Simulation summary

crystal; system; method; remark; result
clean W(110); "tetrakis(dimethylamido)hafnium adsorbed on a full inhibitor layer of FC6H4NH2 (bound by FC6H4NH2 → C6H5NF* + ½ H2; 2.7 per nm²), less one molecule per cell,, lateral cell area: 1.48 nm²"; transition-state theory on optB88-vdW//r2SCAN+rVV10; "not checked against measurements; with estimated vibrations"; "Arrhenius activation energy of molecular desorption (250 °C) 1.27 eV; log10 of the rate constant of molecular desorption in s⁻¹ (150 °C) 8.5; log10 of the rate constant of molecular desorption in s⁻¹ (250 °C) 11.4"
TiN(111):NH (one NH in each N site of the next layer to grow); reaction Ru(tmm)(CO)3 → Ru(tmm)(CO)2* + CO (Ru(tmm)(CO)3 = tricarbonyl(trimethylenemethane)ruthenium), lateral cell area: 0.93 nm²; optB88-vdW//r2SCAN+rVV10; "not checked against measurements; a product has no bond to the surface, and might desorb"; "reaction energy (from the separated reactants to the adsorbed products) 0.69 eV; reaction energy (from the separated reactants to the separated products) 0.94 eV; desorption energy of the gaseous product 0.26 eV"
Ru(0001) + (2×2)-O_hcp at θ = 1/4; "reaction C3H9Si* → CH3* + C2H6Si* at a full inhibitor layer of (dimethylamino)trimethylsilane (bound by SiMe3(NMe2) → SiC3H9* + C2H6N*; 1.1 per nm²), lateral cell area: 1.76 nm²"; transition-state theory on r2SCAN+rVV10; "this method missed its lab check on layers' densities and losses; faster ways of decomposing weren't searched; the product can fall back, so it assumes a further step that takes 1 s; the products may lie far above their lowest places; with estimated vibrations"; "log10 of the net rate per site in s⁻¹, ignoring competing reactions (150 °C) -9.3; log10 of the net rate per site in s⁻¹, ignoring competing reactions (250 °C) -7.6; log10 of the net rate per site in s⁻¹, ignoring competing reactions (350 °C) -6.5; log10 of the net rate per site in s⁻¹, ignoring competing reactions (450 °C) -5.7"
fully H-covered 4H-SiC(0001) with one adatom on each top Si site; methoxo(methyl)bis(methylcyclopentadienyl)hafnium adsorbed, lateral cell area: 0.98 nm²; r2SCAN+rVV10; "not checked against measurements; on the hexagonally stacked one of this polytype's two terraces"; molecular adsorption energy (negative if bound) -0.60 eV
a-MoO3 with 4.1 OH/nm² (Mo native oxide model); "reaction [C2H5O]* + HfCl4 → Cl* + [C2H5O]HfCl3 at a full inhibitor layer of ethanol (bound by EtOH + OH* → C2H5O* + H2O; 3.4 per nm²), surface cell area 1.46 nm², p = 10 Pa"; transition-state theory on HSE06-D3(BJ)//r2SCAN+rVV10; "not checked against measurements; from a constrained structure, not a true saddle; one patch of a glass that a learned potential made; with estimated vibrations"; "Arrhenius activation energy of the reaction from the adsorbed state (250 °C) 1.06 eV; log10 of the rate constant of the reaction from the adsorbed state in s⁻¹ (250 °C) 2.9; log10 of the reverse rate constant in s⁻¹ (250 °C) 9.2; log10 of the reaction probability per collision (250 °C) 0.0"
amorphous Al2O3 with 7.2 OH per nm²; "MoO2Cl2 adsorbed on a full inhibitor layer of trimethoxy(phenyl)silane (bound by SiPh(OMe)3 + H* → SiC8H11O2* + CH4O; 1.8 per nm²), 1.11 nm² cell"; HSE06-D3(BJ)//r2SCAN+rVV10; "not checked against measurements; one patch of a glass that a learned potential made; the slab has a lower form"; molecular adsorption energy (negative if bound) -0.93 eV
Ru(0001) with 1 ML H in fcc hollow sites versus amorphous SiO2 with 4.1 OH per nm²; initial uptake of bis(cyclopentadienyl)ruthenium with no inhibitor, 10 Pa precursor partial pressure; transition-state theory on r2SCAN+rVV10 (no better than guessing on published processes); "this method missed its lab check on sticking probabilities; first steps on ideal surfaces, not a film's selectivity; one patch of a glass that a learned potential made; the slab has a lower form; this approach missed its lab check on selectivity; uptake on H-covered Ru may be too high"; "log10 of the uptake rate on H-covered Ru over that on SiO2 (150 °C) 5.6; log10 of the uptake rate on H-covered Ru over that on SiO2 (250 °C) 3.7; log10 of the uptake rate on H-covered Ru over that on SiO2 (350 °C) 2.5"
amorphous Si3N4 film surface with NH2 and NH site densities of 4.3 and 4.3 nm⁻², respectively; "reaction N-H* + MoCp2H2 → N-MoH(C5H5)2* + H2 (MoCp2H2 = bis(cyclopentadienyl)dihydridomolybdenum) at a full inhibitor layer of acetic acid (bound by AcOH + NH2* → C2H3O2* + NH3; 4.3 per nm²), less one molecule per cell,, lateral cell area: 1.16 nm²"; ωB97M-V//r2SCAN+rVV10; "not checked against measurements; its edge-sharing tetrahedra may be unusually reactive; one patch of a glass that a learned potential made; the slab has a lower form"; "reaction energy (from the separated reactants to the adsorbed products) 0.71 eV; reaction energy (from the separated reactants to the separated products) 0.81 eV"
hydroxylated hexagonal La2O3(0001) slab with a surface OH concentration of 10.0 nm⁻²; MoCl5 adsorbed, lateral cell area: 1.20 nm²; transition-state theory on HSE06-D3(BJ)//r2SCAN+rVV10; "not checked against measurements; includes a rearrangement of the surface; the slab has a lower form; the surface has many forms, and lower ones may exist"; "Arrhenius activation energy of molecular desorption (250 °C) 4.74 eV; log10 of the rate constant of molecular desorption in s⁻¹ (150 °C) -37.6; log10 of the rate constant of molecular desorption in s⁻¹ (250 °C) -26.8; log10 of the rate constant of molecular desorption in s⁻¹ (350 °C) -19.4; log10 of the rate constant of molecular desorption in s⁻¹ (450 °C) -14.2"
bare (110) face of NiAl; "MoO2Cl2 adsorbed on a full inhibitor layer of aniline (bound by aniline → C6H6N* + ½ H2; 4.3 per nm²), lateral cell area: 0.92 nm²"; optB88-vdW//r2SCAN+rVV10; "not checked against measurements; it binds more strongly between the inhibitors"; molecular adsorption energy (negative if bound) -0.48 eV
disordered RuO2 layer on Ru(0001), with 3.8 OH per nm² (a model of ruthenium's native oxide); "tetrakis(dimethylamido)hafnium adsorbed on a full inhibitor layer of acetylacetone (enol) (bound by Hacac + OH* → C5H7O2* + H2O; 2.5 per nm²), less one molecule per cell,, 1.57 nm² cell, gas at 10 Pa"; transition-state theory on r2SCAN+rVV10; "not checked against measurements; one patch of a glass that a learned potential made; with estimated vibrations"; log10 of the equilibrium fractional coverage by the intact molecule, ignoring reactions (250 °C) -1.5
methylated amorphous SiO2 (a model of SiOCH), with 2.8 Si-CH3 and 1.4 OH per nm², carrying the product of O-H* + MoCp2H2 → O-MoH2(C5H5)* + CpH; reaction MoH2(C5H5)* + H2 → MoH3* + CpH, 1.45 nm² cell; r2SCAN+rVV10; "an unconfirmed saddle; one patch of a glass that a learned potential made; the slab may have a lower form"; Bader charge of the reacting Mo atom at the transition state 1.65 e
w-CoO(0001) with a bridging OH density of 5.7 × 10¹⁴ cm⁻² (Co native oxide model); "reaction O-H* + Ru(tmm)(CO)3 → O-Ru(CO)3(tmm·H)* (Ru(tmm)(CO)3 = tricarbonyl(trimethylenemethane)ruthenium) at a full inhibitor layer of butylphosphonic acid (bound by BuPO3H2 → PC4H10O3* + H*; 2.8 per nm²), less one molecule per cell,, surface cell area 1.40 nm², p = 10 Pa"; transition-state theory on optB88-vdW//r2SCAN+rVV10; "not checked against measurements; the reference layer relaxed to a lower form; this method nearly closes the oxide's gap; with estimated vibrations"; "Arrhenius activation energy of the reaction from the adsorbed state (250 °C) 1.38 eV; log10 of the rate constant of the reaction from the adsorbed state in s⁻¹ (250 °C) -0.4; log10 of the reverse rate constant in s⁻¹ (250 °C) 2.9; log10 of the forward rate per site in s⁻¹, ignoring the reverse reaction (250 °C) -3.3"
amorphous HfO2 with 6.7 OH per nm², carrying the product of O-H* + Ru(C6H6)(chd) → O-Ru(C6H6)(chd·H)*; reaction Ru(C6H6)(chd·H)* + H2 → Ru(chd·H)(H2)* + C6H6 (with the co-reactant's H-H bond parted), 1.19 nm² cell, gas at 10 Pa; transition-state theory on r2SCAN+rVV10; "not checked against measurements; a lower path may exist; a structure isn't fully relaxed; one patch of a glass that a learned potential made; the saddle may be that of another motion; with estimated vibrations"; "log10 of the prefactor of the reaction from the adsorbed state in s⁻¹ (250 °C) 11.1; log10 of the rate constant of the reaction from the adsorbed state in s⁻¹ (250 °C) -2.7"
Co(0001) surface with a full monolayer of hydrogen adsorbed at fcc sites; Mo(CO)6 adsorbed, lateral cell area: 0.84 nm²; transition-state theory on optB88-vdW//r2SCAN+rVV10; "not checked against measurements; another reaction may be faster"; "log10 of the rate constant of molecular desorption in s⁻¹ (150 °C) 11.5; log10 of the rate constant of molecular desorption in s⁻¹ (250 °C) 12.5; log10 of the rate constant of molecular desorption in s⁻¹ (350 °C) 13.1"
clean Mo(110); "reaction C8H17S* → C8H16 + SH* at a full inhibitor layer of 1-octanethiol (bound by OctSH → C8H17S* + ½ H2; 5.9 per nm²), lateral cell area: 1.54 nm²"; transition-state theory on optB88-vdW//r2SCAN+rVV10; "r2SCAN+rVV10 missed its lab check on layers' densities and losses; with estimated vibrations"; "Arrhenius activation energy of desorption of the gaseous product (250 °C) 1.06 eV; log10 of the rate constant of desorption of the gaseous product in s⁻¹ (250 °C) 8.1"